Compound & Space group & System & Theory & Theoretical Eg [eV] \\
\hline
CsBa2PCl2 & P-6m2 & - & PBE & 1.26 \\
Ge₂Bi₂Te₅ & R3m, rhombohedral & - & rev-vdW-DF2 & 0.21 \\
NaInI2O6 & Pc & +1.5% biaxial strain in the (001) plane, other dimensions held & HSE06@PBE & 1.71 \\
WTe₂ (tungsten(IV) telluride) & - & freestanding sheet & PBE0@PBE & 2.30 \\
SnSiO4 & F-43m & on the lattice of TiSiO4 & PBE0 & 6.41 \\
Na₂TaNbO₆ & R3, rhombohedral & (0001) biaxial strain, ε = +1.5% & PBE0@PBE & 6.86 \\
Cu₃PAs & P6̄m2, hexagonal & - & PBE & 0.00 \\
VReSTe₃ & P3m1, trigonal & under 2 GPa pressure & rev-vdW-DF2 & 0.00 \\